Simulation summary

| formula | case | functional | remark | result |
|---|---|---|---|---|
| amorphous In-Ga oxide (In:Ga = 1:2) | O atom (bonded to 2 In and 1 Ga; to 2 In and 2 Ga without the defect; 1.49 Å from the defect) at an O vacancy (charge +2; the missing O was bonded to 1 In and 2 Ga; nearest metals In at 1.9 Å, Ga at 2.0 Å, Ga at 2.1 Å, In at 3.3 Å and In at 3.4 Å) | r²SCAN | not checked against measurements; a learned potential made the glass; includes a lasting rearrangement of the glass; without the cell's charged background, about 0.2 eV higher per unit of positive charge; with the core hole its sign may differ | O 1s binding energy shift without final-state effects, relative to the O average in the defect-free film 0.27 eV; initial-state ΔBE(O 1s) vs. the same atom without the defect 0.13 eV |
| BHBr₂ adsorbed on the W (110) facet | - | rev-vdW-DF2 | some starts fell apart, so it may be short-lived | shortest interfacial Br–W bond, adsorbate Br to surface W 2.68 Å; shortest interfacial B–W bond, adsorbate B to surface W 2.27 Å; shortest interfacial H–W bond, adsorbate H to surface W 1.95 Å; bromine–boron bond length in the adsorbate 2.08 Å; boron–hydrogen bond length in the adsorbate 1.29 Å |
| surface reaction Mo(CH₂CHCHCH₂)(ads) + O(ads) → Mo(ads) + CH₂CHCH(CH₂)O(ads) on Mo(110) | - | RPBE//rev-vdW-DF2 | this method puts whole depositions too far uphill | reaction energy E_rxn, non-interacting separate adsorbates 1.94 eV |
| hydrogen interstitial near the heterointerface of an amorphous SiO₂ film on amorphous InGaZnO₄ | 0.9 Å into the amorphous InGaZnO4 from interface 1, bonded to 1 O at charge +1, bonded to 2 Ga at charge -1 | HSE | one site in one model; this method missed its lab check | effective correlation energy U_eff at charge state 0 -4.19 eV |